Relaxed structures from a DFT study of the gas-phase protolysis Hf(CH3O)3(NH2) + NH3 → Hf(CH3O)2(NH2)2 + CH3OH

They can include metastable forms and fragments. Learned potentials proposed many of the starting structures.

The reactants' complex (3 C, 14 H, 1 Hf, 2 N and 3 O atoms, singlet), relaxed in ωB97X-D3(BJ):
23
pbc="F F F"
Hf -0.4 -0.103 0.265
C 0.577 2.916 0.259
H 0.33 3.576 1.112
H 0.585 3.541 -0.654
H 1.605 2.536 0.415
O -0.354 1.879 0.144
C 2.806 -0.805 0.795
H 2.931 -1.363 1.74
H 3.219 -1.424 -0.023
H 3.412 0.117 0.862
O 1.467 -0.507 0.566
C -0.053 -1.782 -2.411
H -0.095 -1.299 -3.406
H 1.014 -1.912 -2.146
H -0.499 -2.789 -2.511
O -0.741 -1.024 -1.459
N -1.164 -0.966 2.001
H -0.564 -1.415 2.682
H -2.118 -1.061 2.316
N -2.742 0.4 -0.075
H -3.262 -0.411 -0.393
H -3.203 0.801 0.735
H -2.751 1.095 -0.814
